Computed values

Within Boltzmann transport at a constant relaxation time (r²SCAN's bands fitted to HSE06's, with spin-orbit coupling), Ag2HgSnTe4 (I-4) is found to have a conductivity mass with 10²⁰ holes per cm³ at 300 K of 0.47 mₑ, a Seebeck coefficient with 10²⁰ holes per cm³ at 300 K from the bands alone of 88 μV/K, a ratio of the best axis's peak power factor with electrons at 300 K to the worst axis's at that doping of 1.0, a ratio of the best axis's peak power factor with holes at 300 K to the worst axis's at that doping of 1.0, a complexity factor with 10²⁰ electrons per cm³ at 300 K of 1.7 and a complexity factor with 10²⁰ holes per cm³ at 300 K of 1.7.
Hf4Te3Se5 (Pm) was studied in Boltzmann transport at a constant relaxation time (r²SCAN's bands fitted to HSE06's, with spin-orbit coupling), where its conductivity mass with 10²⁰ holes per cm³ at 300 K equals 0.26 mₑ, its Seebeck coefficient with 10²⁰ holes per cm³ at 300 K from the bands alone equals 64 μV/K, its ratio of the best axis's peak power factor with electrons at 300 K to the worst axis's at that doping equals 44.1, its ratio of the best axis's peak power factor with holes at 300 K to the worst axis's at that doping equals 221.0, its complexity factor with 10²⁰ electrons per cm³ at 300 K equals 3.4 and its complexity factor with 10²⁰ holes per cm³ at 300 K equals 2.5.